Q: What does PBE0-D3(BJ)//ωB97X-D3(BJ) give for the gas-phase dissociative ionization e⁻ + SnMeI3 → SnI3 + CH3⁺ + 2 e⁻ (remark: not checked against measurements)?
A: The thermochemical threshold energy at 0 K is 12.50 eV.

Task: estimate the CCSD(T)//ωB97X-D3(BJ) result for the gas-phase ion-pair formation e⁻ + InH2(OEt) → InH2⁻ + OEt⁺ (rearranged) + e⁻ (remark: not checked against measurements).
Answer: thermochemical threshold energy at 0 K 8.34 eV

Task: estimate the r2SCAN-D4//ωB97X-D3(BJ) result for the gas-phase electron-impact dissociative ionization SiH(SiH3)2 + e⁻ → H⁺ + Si(SiH3)2 + 2e⁻ (remark: not checked against measurements).
Answer: thermochemical threshold energy at 0 K 16.90 eV

Q: What does B2GP-PLYP-D3(BJ)//ωB97X-D3(BJ) give for the gas-phase dissociative ionization e⁻ + RuMeCl → RuCl + CH3⁺ + 2 e⁻ (remark: not checked against measurements; a ground state's spin is unsure)?
A: The thermochemical threshold energy at 0 K is 11.94 eV.

Task: estimate the ωB97M-V//ωB97X-D3(BJ) result for the gas-phase dissociative electron attachment e⁻ + PdCp → Pd⁻ + Cp (remark: not checked against measurements; a structure keeps a stray imaginary mode).
Answer: thermochemical threshold energy at 0 K 1.52 eV

Task: estimate the r2SCAN-D4//ωB97X-D3(BJ) result for the gas-phase dissociative electron attachment e⁻ + WOCl4(PMe3) → WCl4(PMe3)⁻ + O (remark: not checked against measurements).
Answer: thermochemical threshold energy at 0 K 3.89 eV

Task: estimate the CCSD(T)//ωB97X-D3(BJ) result for dissociative electron attachment to gas-phase ZrCl3(NH2) yielding ZrCl2(NH2)⁻ + Cl (remark: not checked against measurements).
Answer: thermochemical threshold energy at 0 K 3.93 eV

Q: What does B2GP-PLYP-D3(BJ)//ωB97X-D3(BJ) give for the gas-phase dissociative electron attachment e⁻ + Rh(MeCp)(CO) → Rh(MeCp)⁻ + CO (remark: not checked against measurements; a ground state's spin is unsure)?
A: The thermochemical threshold energy at 0 K is 1.80 eV.

Q: What does B2GP-PLYP-D3(BJ)//ωB97X-D3(BJ) give for electron ionization of gaseous Sc(SiH3)3 with neutral loss of Sc(SiH3)2 to leave SiH3⁺ and 2 free electrons (remark: not checked against measurements)?
A: The thermochemical threshold energy at 0 K is 10.32 eV.

Q: What does PBE0-D3(BJ)//ωB97X-D3(BJ) give for the gas-phase dissociative ionization e⁻ + SiMe2(NH2)2 → SiMe(NH2)2⁺ + CH3 + 2 e⁻ (remark: not checked against measurements)?
A: The thermochemical threshold energy at 0 K is 9.27 eV.

Q: What does r2SCAN-D4//ωB97X-D3(BJ) give for the gas-phase dissociative electron attachment e⁻ + MoO2EtCl → Mo(O)EtCl⁻ (rearranged) + O (remark: not checked against measurements)?
A: The thermochemical threshold energy at 0 K is 4.31 eV.

Task: estimate the PBE0-D3(BJ)//ωB97X-D3(BJ) result for Ir(CO)2⁺ formation from gas-phase IrI(CO)2 (e⁻ + IrI(CO)2 → Ir(CO)2⁺ + I + 2e⁻) (remark: not checked against measurements; a ground state's spin is unsure).
Answer: thermochemical threshold energy at 0 K 11.36 eV

Task: estimate the r2SCAN-D4//ωB97X-D3(BJ) result for the gas-phase electron-impact dissociative ionization ZrHF + e⁻ → H⁺ + ZrF + 2e⁻ (remark: not checked against measurements; a ground state's spin is unsure).
Answer: thermochemical threshold energy at 0 K 16.69 eV

Task: estimate the ωB97M-V//ωB97X-D3(BJ) result for the gas-phase dissociative electron attachment e⁻ + RhCp(CNMe) → RhCp⁻ + CNMe (CNMe: methyl isocyanide) (remark: not checked against measurements; a ground state's spin is unsure).
Answer: thermochemical threshold energy at 0 K 1.17 eV

Task: estimate the B2GP-PLYP-D3(BJ)//ωB97X-D3(BJ) result for the gas-phase dissociative ionization e⁻ + ZrCl4(NMe3) → ZrCl3(NMe3) + Cl⁺ + 2 e⁻ (remark: not checked against measurements).
Answer: thermochemical threshold energy at 0 K 17.65 eV

Task: estimate the ωB97M-V//ωB97X-D3(BJ) result for the gas-phase ion-pair formation e⁻ + BiF4 → BiF3⁺ + F⁻ + e⁻ (remark: not checked against measurements).
Answer: thermochemical threshold energy at 0 K 10.09 eV

Q: What does CCSD(T)//ωB97X-D3(BJ) give for dissociative electron attachment to gas-phase AsF2Cl yielding AsFCl⁻ + F (remark: not checked against measurements)?
A: The thermochemical threshold energy at 0 K is 3.31 eV.

Q: What does PBE0-D3(BJ)//ωB97X-D3(BJ) give for the gas-phase dissociative electron attachment e⁻ + GaMe2(tBu) → GaMe(tBu) + CH3⁻ (remark: not checked against measurements)?
A: The thermochemical threshold energy at 0 K is 3.14 eV.

Task: estimate the ωB97M-V//ωB97X-D3(BJ) result for the gas-phase dissociative electron attachment e⁻ + SeHCl → SeH + Cl⁻ (remark: not checked against measurements).
Answer: thermochemical threshold energy at 0 K -1.09 eV

Q: What does ωB97M-V//ωB97X-D3(BJ) give for the SiH3⁺ + OAc⁻ channel in the electron-impact ion-pair dissociation of gas-phase SiH3(OAc) (remark: not checked against measurements)?
A: The thermochemical threshold energy at 0 K is 9.70 eV.

Q: What does r2SCAN-D4//ωB97X-D3(BJ) give for the gas-phase dissociative ionization e⁻ + IrCp(C2Me2) → Ir(C2Me2)⁺ + Cp + 2 e⁻ (C2Me2: 2-butyne) (remark: not checked against measurements; a ground state's spin is unsure)?
A: The thermochemical threshold energy at 0 K is 11.58 eV.

Task: estimate the B2GP-PLYP-D3(BJ)//ωB97X-D3(BJ) result for the appearance of Zn⁺ from gas-phase ZnF under electron impact (co-products: F + 2 e⁻) (remark: not checked against measurements).
Answer: thermochemical threshold energy at 0 K 12.21 eV

Task: estimate the ωB97M-V//ωB97X-D3(BJ) result for dissociative electron attachment to gas-phase BiH3 yielding H⁻ and BiH2 (remark: not checked against measurements).
Answer: thermochemical threshold energy at 0 K 1.71 eV

Task: estimate the r2SCAN-D4//ωB97X-D3(BJ) result for the gas-phase electron-impact dissociative ionization BH(AsH3) + e⁻ → H⁺ + B(AsH3) + 2e⁻ (remark: not checked against measurements; a ground state's spin is unsure; a species has a lower, rearranged form; the neutral has a lower form).
Answer: thermochemical threshold energy at 0 K 17.46 eV